First-principles data

lutetium monosilicide in P2_1/m, No. 11 was studied in BLYP, where its electronic DOS in a window of about ±0.4 eV centered on the Fermi energy equals 0.489 states/eV per atom.
Within PBEsol, NaCu4S4 in P-3m1 is found to have an atomic volume of 16 Å3/atom.
Within r2SCAN, a neutral Be vacancy (4-fold site) in NaBe4As3 in R-3m (32-atom cell) is found to have an average outward displacement of the defect's nearest neighbors of 0.016 Å and a greatest distance moved by any host atom of 0.205 Å.
Sc8CN3S3 in R-3m, No. 166 was studied in AM05, where its electronic DOS in a window of about ±0.4 eV centered on the Fermi energy equals 0.366 states/eV per atom.
A 2D sheet of Sn2PtS6 in C2/m, No. 12 (1-layer slab) was studied in rVV10, where its directionally averaged hole effective mass (harmonic mean) equals 0.533 m_e.
Within LDA, L21 TiCo2Sn(110) (8.5 Å thick film) (remark: doubtful: it includes the strain energy of another functional's geometry) is found to have a surface energy of 2.0 J/m2.
Within r2SCAN, the neutral He interstitial (He_{i}) in AuAg in P-3m1, No. 164 (supercell size: 36 atoms) is found to have a greatest distance moved by any host atom of 0.207 Å.
Within PBEsol, the (001) surface of NaScGe2O6 in C2/c (8.0 Å film) is found to have a surface energy of 1.1 J/m2.